Computed values

formula  symmetry  system  method  result
tetragonal La2O  P4/mmm  -  DFT-r2SCAN  electrical resistivity of a square nanowire 8 nm wide at 300 K (r2SCAN, with any SOC correction) 61.7 μΩ-cm; Drude relaxation time at 300 K 3.0 fs; phonon-limited resistivity at 77 K from the Ziman formula (r2SCAN, including any spin-orbit correction) 11.61 μΩ-cm; ħω_p (r²SCAN) 5.31 eV; phonon-limited TCR at 300 K (r2SCAN, including any SOC correction) 0.350 % per K; maximum-to-minimum directional resistivity ratio from r2SCAN with any spin-orbit coupling correction 1.14
tetragonal ScNa4As  I4/mmm  spin-orbit: if heavy  DFT-r2SCAN  electrical resistivity of a square nanowire 8 nm wide at 300 K (r2SCAN, with any SOC correction) 22.0 μΩ-cm
tetragonal AlZn3Li4  P-4m2  -  DFT-r2SCAN  electrical resistivity of a square nanowire 8 nm wide at 300 K (r2SCAN, with any SOC correction) 18.7 μΩ-cm; τ_Drude (300 K, r2SCAN, SOC-corrected where applicable) 12.2 fs; phonon-limited resistivity at 77 K from the Ziman formula (r2SCAN, including any spin-orbit correction) 1.06 μΩ-cm; ħω_p (r2SCAN, incl. any SOC correction) 6.97 eV; phonon-limited TCR at 300 K (r2SCAN, including any SOC correction) 0.388 % per K; maximum-to-minimum directional resistivity ratio from r2SCAN with any spin-orbit coupling correction 1.27
rhombohedral Zn9Cu6Mg2Ca2  R-3m  spin-orbit: if heavy  DFT-r2SCAN  electrical resistivity of a square nanowire 8 nm wide at 300 K (r2SCAN, with any SOC correction) 26.9 μΩ-cm
rhombohedral ScCa4N3  R-3m  spin-orbit: if heavy  DFT-r2SCAN  electrical resistivity of a square nanowire 8 nm wide at 300 K (r2SCAN, with any SOC correction) 21.4 μΩ-cm
ScMg4Al3B16  P6/mmm  spin-orbit: if heavy  DFT-r2SCAN  electrical resistivity of a square nanowire 8 nm wide at 300 K (r2SCAN, with any SOC correction) 15.7 μΩ-cm
SrMg5Pd  Cmcm  spin-orbit: if heavy  DFT-r2SCAN  electrical resistivity of a square nanowire 8 nm wide at 300 K (r2SCAN, with any SOC correction) 17.8 μΩ-cm
Cs2Cl  P-3m1  spin-orbit: if heavy  DFT-r2SCAN  electrical resistivity of a square nanowire 8 nm wide at 300 K (r2SCAN, with any SOC correction) 37.8 μΩ-cm
Sc3MgAl12  Im-3m  spin-orbit: if heavy  DFT-r2SCAN  electrical resistivity of a square nanowire 8 nm wide at 300 K (r2SCAN, with any SOC correction) 34.0 μΩ-cm
ScZrN2  R-3m  spin-orbit: if heavy  DFT-r2SCAN  electrical resistivity of a square nanowire 8 nm wide at 300 K (r2SCAN, with any SOC correction) 26.3 μΩ-cm
inverse perovskite AlSc3N  -  -  DFT-r2SCAN  electrical resistivity of a square nanowire 8 nm wide at 300 K (r2SCAN, with any SOC correction) 55.0 μΩ-cm; τ_Drude (300 K, r2SCAN, SOC-corrected where applicable) 22.6 fs; phonon-limited resistivity at 77 K from the Ziman formula (r2SCAN, including any spin-orbit correction) 1.73 μΩ-cm; ħω_p (r2SCAN, incl. any SOC correction) 3.10 eV; phonon-limited TCR at 300 K (r2SCAN, including any SOC correction) 0.418 % per K; maximum-to-minimum directional resistivity ratio from r2SCAN with any spin-orbit coupling correction 1.00
tetragonal In4ON3  I-42m  spin-orbit: if heavy  DFT-r2SCAN  electrical resistivity of a square nanowire 8 nm wide at 300 K (r2SCAN, with any SOC correction) 51.6 μΩ-cm
hexagonal AlB2 (aluminum diboride)  P6/mmm  spin-orbit: if heavy  DFT-r2SCAN  electrical resistivity of a square nanowire 8 nm wide at 300 K (r2SCAN, with any SOC correction) 12.4 μΩ-cm
Sc3InN2  P63/mmc  -  DFT-r2SCAN  electrical resistivity of a square nanowire 8 nm wide at 300 K (r2SCAN, with any SOC correction) 21.5 μΩ-cm; τ_Drude (300 K, r2SCAN, SOC-corrected where applicable) 16.3 fs; phonon-limited resistivity at 77 K from the Ziman formula (r2SCAN, including any spin-orbit correction) 2.33 μΩ-cm; ħω_p (r2SCAN, incl. any SOC correction) 4.11 eV; phonon-limited TCR at 300 K (r2SCAN, including any SOC correction) 0.405 % per K; maximum-to-minimum directional resistivity ratio from r2SCAN with any spin-orbit coupling correction 15.43
Ni2InGa  Pmm2  spin-orbit: if heavy  DFT-r2SCAN  electrical resistivity of a square nanowire 8 nm wide at 300 K (r2SCAN, with any SOC correction) 7.2 μΩ-cm
hexagonal InTiZrC  P63mc  spin-orbit: if heavy  DFT-r2SCAN  electrical resistivity of a square nanowire 8 nm wide at 300 K (r2SCAN, with any SOC correction) 20.2 μΩ-cm
Al2B3  R-3m  -  DFT-r2SCAN  electrical resistivity of a square nanowire 8 nm wide at 300 K (r2SCAN, with any SOC correction) 15.8 μΩ-cm; τ_Drude (300 K, r2SCAN, SOC-corrected where applicable) 12.9 fs; phonon-limited resistivity at 77 K from the Ziman formula (r2SCAN, including any spin-orbit correction) 0.42 μΩ-cm; ħω_p (r2SCAN, incl. any SOC correction) 7.50 eV; phonon-limited TCR at 300 K (r2SCAN, including any SOC correction) 0.486 % per K; maximum-to-minimum directional resistivity ratio from r2SCAN with any spin-orbit coupling correction 1.75
rhombohedral Be9Co2B  R3m  spin-orbit: if heavy  DFT-r2SCAN  electrical resistivity of a square nanowire 8 nm wide at 300 K (r2SCAN, with any SOC correction) 41.8 μΩ-cm
tetragonal AlGa2Nb  I4/mmm  -  DFT-r2SCAN  electrical resistivity of a square nanowire 8 nm wide at 300 K (r2SCAN, with any SOC correction) 34.3 μΩ-cm; τ_Drude (300 K, r2SCAN, SOC-corrected where applicable) 43.7 fs; phonon-limited resistivity at 77 K from the Ziman formula (r2SCAN, including any spin-orbit correction) 3.50 μΩ-cm; ħω_p (r2SCAN, incl. any SOC correction) 1.90 eV; phonon-limited TCR at 300 K (r2SCAN, including any SOC correction) 0.385 % per K; maximum-to-minimum directional resistivity ratio from r2SCAN with any spin-orbit coupling correction 4.12
cubic Sc4As3Se  Pm-3m  spin-orbit: if heavy  DFT-r2SCAN  electrical resistivity of a square nanowire 8 nm wide at 300 K (r2SCAN, with any SOC correction) 35.3 μΩ-cm
L12 TiAl3  Pm-3m  -  DFT-r2SCAN  electrical resistivity of a square nanowire 8 nm wide at 300 K (r2SCAN, with any SOC correction) 22.6 μΩ-cm; τ_Drude (300 K, r2SCAN, SOC-corrected where applicable) 12.5 fs; phonon-limited resistivity at 77 K from the Ziman formula (r2SCAN, including any spin-orbit correction) 0.86 μΩ-cm; ħω_p (r2SCAN, incl. any SOC correction) 6.02 eV; phonon-limited TCR at 300 K (r2SCAN, including any SOC correction) 0.408 % per K; maximum-to-minimum directional resistivity ratio from r2SCAN with any spin-orbit coupling correction 1.00
cubic Ga2Cu  Fm-3m  spin-orbit: if heavy  DFT-r2SCAN  electrical resistivity of a square nanowire 8 nm wide at 300 K (r2SCAN, with any SOC correction) 13.6 μΩ-cm
tetragonal Al5GaY2  P4/mmm  spin-orbit: if heavy  DFT-r2SCAN  electrical resistivity of a square nanowire 8 nm wide at 300 K (r2SCAN, with any SOC correction) 30.8 μΩ-cm
trigonal Zr2MgN3  P-3m1  spin-orbit: if heavy  DFT-r2SCAN  electrical resistivity of a square nanowire 8 nm wide at 300 K (r2SCAN, with any SOC correction) 62.2 μΩ-cm